Compound & System & Method & Remark & Result \\
\hline
bare W(110) slab & isopropoxodimethylaluminium adsorbed on a full inhibitor layer of aniline (bound by aniline → C6H6N* + ½ H2; 2.7 per nm²), 1.48 nm² cell & transition-state theory on rev-vdW-DF2//r2SCAN+rVV10 & not checked against measurements; with estimated vibrations & Arrhenius activation energy for molecular desorption (250 °C) 1.07 eV; log10 k$_{des}$ (k$_{des}$ in s⁻¹) for desorption of the intact molecule at 150 °C 7.2; log10 k$_{des}$ (k$_{des}$ in s⁻¹) for desorption of the intact molecule at 250 °C 9.6; log10 k$_{des}$ (k$_{des}$ in s⁻¹) for desorption of the intact molecule at 350 °C 11.3 \\
amorphous SiO$_{2}$ film surface with an areal OH density of 4.1/nm² & trimethylgallium adsorbed on a full inhibitor layer of (dimethylamino)trimethylsilane (bound by SiMe3(NMe2) + H* → SiC3H9* + C2H7N; 2.8 per nm²), 1.45 nm² cell & transition-state theory on rev-vdW-DF2//r2SCAN+rVV10 & not checked against measurements; one patch of a glass that a learned potential made; the slab has a lower form; with estimated vibrations & log10 k$_{des}$ (k$_{des}$ in s⁻¹) for desorption of the intact molecule at 150 °C 12.7 \\
bare Ru(0001) slab & reaction [C6H15O3Si]* + HfCp2Me2 → Me* + [C6H15O3Si]Hf(C5H5)2Me* (HfCp2Me2 = bis(cyclopentadienyl)dimethylhafnium) at a full inhibitor layer of trimethoxy(propyl)silane (bound by Si(nPr)(OMe)3 → SiC6H15O3* + ½ H2; 1.9 per nm²), 1.57 nm² cell, gas at 10 Pa & transition-state theory on r2SCAN+rVV10 & not checked against measurements; an unconfirmed saddle; the product can fall back, so it assumes a further step that takes 1 s; with estimated vibrations & log10(net TOF / s⁻¹) at 150 °C, without competing reactions -10.4; log10(net TOF / s⁻¹) at 250 °C, without competing reactions -11.2; log10(net TOF / s⁻¹) at 350 °C, without competing reactions -11.7 \\
amorphous HfO$_{2}$ film surface with an areal OH density of 6.7/nm² & tetrakis(dimethylamido)hafnium adsorbed on a full inhibitor layer of isopropanol (bound by iPrOH + OH* → C3H7O* + H2O; 5.0 per nm²), less one molecule per cell,, 1.19 nm² cell & r2SCAN+rVV10 & one patch of a glass that a learned potential made & minimum Hf(molecule)–H(inhibitor) distance 3.40 Å; precursor Hf height above the top non-hydrogen atom of the undisturbed layer 2.1 Å; net Bader charge on the adsorbed molecule 0.02 e \\
TiN (100), bare & reaction [C4H9S]* + Y(MeCp)3 → MeCp* + [C4H9S]Y(MeCp)2 (Y(MeCp)3 = tris(methylcyclopentadienyl)yttrium) at a full inhibitor layer of butanethiol (bound by BuSH → C4H9S* + ½ H2; 5.6 per nm²), less one molecule per cell,, 1.78 nm² cell & optB88-vdW//r2SCAN+rVV10 & not checked against measurements; from a constrained structure, not a true saddle; the reference layer relaxed to a lower form & transition-state energy referenced to the reactants at infinite separation 3.60 eV \\
bare Cu(111) slab & reaction Ru(EtCp)2 → C14H17Ru* + H* (by C-H scission; Ru(EtCp)2 = bis(ethylcyclopentadienyl)ruthenium) at a full inhibitor layer of isopropanol (bound by iPrOH → C3H7O* + ½ H2; 3.4 per nm²), less one molecule per cell,, 1.48 nm² cell, gas at 10 Pa & transition-state theory on optB88-vdW//r2SCAN+rVV10 & not checked against measurements; the inhibitors move aside, over an unknown barrier; with estimated vibrations & Arrhenius activation energy of the surface reaction starting from the adsorbed state at 250 °C 1.35 eV; common logarithm of the forward reaction rate coefficient (per second, from the adsorbed state) at 250 °C 0.8; decadic logarithm of the reverse reaction rate constant, k in s⁻¹, at 250 °C 7.7; lg of the reactive collision probability at the surface at 250 °C -7.5 \\